Calculations on an In atom (neighbours O at 2.08, 2.09, 2.12 and 2.23 Å; H at 1.84 Å; nearest metal Zn at 2.92 Å; 1.84 Å from the defect) at interstitial H (charge -1; as H on metal; nearest metals In at 1.8 Å, In at 1.9 Å, Zn at 2.8 Å, Zn at 3.0 Å and Zn at 3.3 Å) in low-density amorphous InGaZnO₄ (5.24 g/cm³) with HSE06 ΔSCF on r²SCAN geometries (remark: not checked against measurements; a learned potential made the glass; usually not the lowest form at this charge; includes a lasting rearrangement of the glass; without the cell's charged background, about 0.2 eV higher per unit of positive charge) yield a core-level In 3d binding-energy shift (relative to its element's mean in the defect-free film) of -0.59 eV.